rev-vdW-DF2 run on iPrOH adsorbed on bare Cu(111), coverage 1.14 × 10¹⁴ cm⁻², molecular state finished: length of the shortest adsorbate-to-surface O-Cu bond = 2.24 Å